Calculated properties

compound & system & functional & remark & energy of molecular adsorption, with negative values meaning bound [eV] \\
\hline
methylated amorphous SiO2 (a model of SiOCH), with 2.8 Si-CH3 and 1.4 OH per nm² & 1-hexyne adsorbed, 1.45 nm² cell & rev-vdW-DF2//r2SCAN+rVV10 & not checked against measurements; one patch of a glass that a learned potential made; the slab may have a lower form & -0.73 \\